Simulation summary

crystal, system, functional, remark, result
amorphous phase of Si₄O₅N₂, "reaction Si-N + HCl → Si-Cl + H-N of one molecule with one Si-N bond, at one 1.84 Å bond picked for a low product, with the attacked Si bonded to 3 O and 1 N, and the leaving N to 3 Si at angles of 110° and 142° to the bond, in the product", r2SCAN+rVV10, a learned potential made the glass, d(Si–N) between the attacked and leaving atoms 3.62 Å; distance from the molecule-derived Cl to the attacked Si site 2.03 Å; distance d(Cl–H) between the molecule's Cl and the H being transferred 2.57 Å; distance between the leaving-group nitrogen and the transferring hydrogen 1.01 Å
amorphous phase of Si₂N₂O, "reaction Si-N + HCl → Si-Cl + H-N of one molecule with one Si-N bond, after reaction at a single typical 1.7 Å bond, target Si originally 4-fold coordinated by N, leaving N 3-fold by Si at 111° and 116° to the bond", r2SCAN+rVV10, a learned potential made the glass; the molecule splits at another bond first; the attacked bond doesn't fully break, d(Si–N) between the attacked and leaving atoms 1.87 Å; distance from the molecule-derived Cl to the attacked Si site 2.13 Å; distance d(Cl–H) between the molecule's Cl and the H being transferred 3.62 Å; distance between the leaving-group nitrogen and the transferring hydrogen 1.03 Å
"Si-rich hydrogenated amorphous silicon nitride (a-SiN:H, 13 at.% H, Si₅₂N₅₆H₁₆ supercell)", "reaction Si-N + HBr → Si-Br + H-N of one molecule with one Si-N bond, at one 1.73 Å bond picked as typical, with the attacked Si bonded to 1 H and 3 N, and the leaving N to 1 H and 2 Si at angles of 107° and 149° to the bond, in the product", r2SCAN+rVV10, the glass is a bond-switching model; the molecule falls apart with no barrier; the attacked bond doesn't fully break, d(Si–N) between the attacked and leaving atoms 1.90 Å; distance from the molecule-derived Br to the attacked Si site 2.57 Å; distance d(Br–H) between the molecule's Br and the H being transferred 2.47 Å; distance between the leaving-group nitrogen and the transferring hydrogen 1.03 Å